Simulation summary

Q: What does transition-state theory on PBEsol with r²SCAN+rVV10's prefactor give for an Y monomer on Au(111) (remark: the same calculation in r2SCAN+rVV10 missed its lab check on barriers; the prefactor is assumed, and may be tenfold off)?
A: The rate per path of exchange with a surface atom (25 °C) is 12000 s⁻¹, the rate per path of exchange with a surface atom (100 °C) is 570000 s⁻¹, the rate per path of exchange with a surface atom (250 °C) is 4.7e+07 s⁻¹ and the rate per path of exchange with a surface atom (400 °C) is 5.4e+08 s⁻¹.